| Formula | Case | Functional | Remark | E$_{q}$ − ½(E_(q−1) + E_(q+1)) (> 0: charge state q never stable) [eV] |
|---|---|---|---|---|
| amorphous-phase InGaZnO$_{4}$ | O vacancy holding one H (charge 0; as H on metal; the missing O was bonded to 2 Ga and 1 Zn; nearest metals Ga at 1.7 Å, Ga at 1.8 Å, Zn at 2.0 Å, Zn at 3.8 Å and In at 3.8 Å) | HSE06 | not checked against measurements; a learned potential made the glass; it may ionize in a larger cell | 0.91 |